| compound | symmetry | system | method | remark | cell volume per atom [Å³ per atom] |
|---|---|---|---|---|---|
| Y6MoO12 | R-3 | - | PET-OMat-S (machine-learned potential) | - | 13.7 |
| Ag3BiSe4 | #121 | -2.4% equibiaxial strain in (001) | PET-MAD-S 1.6 (machine-learned potential) | - | 28.3 |
| ZrTi6C2N5 | #8 | uniaxially strained by -3% along [010] | r²SCAN | - | 10.0 |
| TiMnCoSn | #216 | - | BEEF-vdW | - | 14.1 |
| PbPdPt2O6 | #65 | - | MACE-MPA-0 (machine-learned potential) | - | 12.9 |
| InAuAs2 | C2/m | - | PET-OMat-S (machine-learned potential) | - | 23.3 |
| Ti3In | #63 | - | r²SCAN | - | 18.0 |
| TaVNi6 | Pmm2 | - | PET-OMat-S (machine-learned potential) | - | 11.7 |
| BaPbAl4Se4Te4 | #21 | - | r²SCAN | - | 31.6 |
| VHfS2Se2 | P-3m1 | - | rev-vdW-DF2 | - | 21.0 |
| InAl3P3Sb | #25 | uniaxially strained by +1% along [001] | rev-vdW-DF2 | - | 24.3 |
| Pd8Sn2Bi | #12 | - | HSE06 | - | 16.9 |
| Au2In2Sb | #164 | - | SevenNet-0 (machine-learned potential) | - | 24.7 |
| Cd2NiC10N4O8H14Cl4 | #2 | - | r2SCAN+rVV10 | - | 11.7 |
| Mn2Al | #139 | -1% equibiaxial strain in (110) | MACE-MPA-0 (machine-learned potential) | - | 11.5 |
| AlSiO3 | #162 | uniaxially strained by -1% along [1-100] | r²SCAN | - | 10.7 |
| CaZn2Bi2 | P-3m1 | - | r²SCAN | - | 27.4 |
| NbS2 | #166 | +1.2% equibiaxial strain in (0001) | GFN1-xTB (tight binding) | - | 16.4 |
| YLuCr2O8 | I-4m2 | spins alternating (001) planes | r²SCAN | - | 13.0 |
| Ti3TaCo4Al4 | Pmm2 | +0.5% biaxial strain in the (001) plane | EAM (force field) | doubtful: it relaxed to a cell whose proportions differ from the given one's by over 8% | 15.0 |
| Ni7Mg | #225 | - | PBEsol | - | 10.9 |
| SnPb2Si13 | P-42m | +2.4% biaxial strain in the (001) plane | r²SCAN | - | 23.6 |
| Ti2Te3 | #148 | - | PBEsol | - | 23.8 |
| BaCaTi2O6 | #38 | +3% equibiaxial strain in (010) | rigid-ion Morse (force field) | doubtful | 12.6 |
| Cd4S3Te | #65 | - | LDA | - | 20.7 |
| Ta2MoSi2C5 | #156 | - | PBEsol | - | 12.2 |
| In3AlP2Sb2 | C2 | - | r²SCAN | - | 28.7 |
| Co4PtNi4 | #139 | - | PBEsol | - | 10.9 |
| CuTa2Sb3 | P-4m2 | - | SOGGA | - | 19.1 |
| In2Ga5P6Sb | #160 | +0.75% equibiaxial strain in (0001) | r²SCAN | - | 23.2 |
| Nb8Si | #139 | - | mBEEF | - | 17.1 |
| PbSn2ZnTe4 | #25 | at 1 GPa | PET-OMat-S (machine-learned potential) | - | 31.3 |